First-principles data

Crystal  Symmetry  Method  Average electron effective mass [m₀]
orthorhombic Zr<sub>2</sub>SrBaO<sub>6</sub>  Pmm2  revTPSS  0.57